First-principles data

- VSn2S3Se3 (Cm), sheet, 1 layer: PBE+D3(BJ) heat of formation -0.41 eV atom⁻¹
- HfZrTiGeO8 (I-4): PBE (remark: doubtful: the cell and its end members may not have kept one structure) mixing enthalpy with respect to I-4 HfZrGe2O8 and I-4 HfZrTi2O8 -7.088 meV atom⁻¹
- Sn2Ge3Se2Te3 (Cm, No. 8): revTPSS (remark: doubtful: it includes the strain energy of another functional's geometry) heat of formation -0.23 eV atom⁻¹
- B2 MnPd: PBEsol (remark: not the ground state) DOS within ~0.2 eV of EF 0.573 states/eV per atom, near-EF spin polarization -53.85 %, largest single-site spin moment (m_max) 3.872 Bohr magnetons [observed: MnPd (CuAuI type, P4/mmm): ordered moment = 4.4 μB (for Mn, 298 K, neutron diffraction)]
- LaYNb2O8 (C2, No. 5): RPBE (remark: doubtful: it includes the strain energy of another functional's geometry) heat of formation -2.98 eV atom⁻¹
- Au (Fm-3m), (111) surface, 11.8 Å film: PBEsol DOS within ~0.2 eV of EF 0.301 states/eV per atom
- AlN, free-standing 2D crystal: PBE ionisation energy 5.32 eV
- Mo3Se5Te (Cm, No. 8): PET-OMAD-S+D3(BJ) (machine-learned potential) atomic volume 19.3 Å^3/atom